DFT results

Crystal; System; Functional; Remark; Result
surface formed when 3.4 Cl atoms per nm² are added to clean Si(100) with p(2×2) dimer buckling; recoil ejection of SiCl from the surface, recoil group: whole SiCl, direction: outward normal, Si-Si bonds to surface: 3, depth of group's Si below highest atom: 1.94 Å, cell: 1.18 nm², temperature: 0 K; r2SCAN; Bader's method divides the host's own bonds unreliably; "Bader charge on the kicked Si atom before the kick 0.73 e; mean Bader charge ⟨q_Si⟩ of its bonding partners before the recoil 0.18 e"
solid Ti(C15H27NSi)(C4H6) (C15H27NSi has SMILES Cc1c(C)c(C)[c-]([Si](C)(C)[N-]C(C)(C)C)c1C, C4H6 has SMILES C=CC=C); molecular crystal, space group P212121, 4 formula units per primitive cell, an ordered model of a disordered crystal; rev-vdW-DF2; "this method missed its lab check on differences between like compounds; this functional's sublimation energies depend on the pseudopotentials"; "electronic sublimation energy (no vibrational corrections) 126.3 kJ mol⁻¹; molar enthalpy of sublimation at T = 298 K, taken as the electronic sublimation energy minus 2RT 121.3 kJ mol⁻¹; static sublimation energy without molecular relaxation 128.4 kJ mol⁻¹; monomer relaxation energy E(optimized) − E(crystal geometry) -2.1 kJ mol⁻¹"